gas-phase protolysis NbCp(CO)4 + HCOOH → Nb(HCOO)(CO)4 + CpH
functional: transition-state theory with Eckart tunneling on ωB97M-V//ωB97X-D3(BJ)
remark: this method missed its lab check on rates
common logarithm of the limiting high-pressure reaction probability per collision at 100 °C: -27.3
common logarithm of the limiting high-pressure reaction probability per collision at 200 °C: -22.9
common logarithm of the limiting high-pressure reaction probability per collision at 300 °C: -19.9
common logarithm of the limiting high-pressure reaction probability per collision at 400 °C: -17.8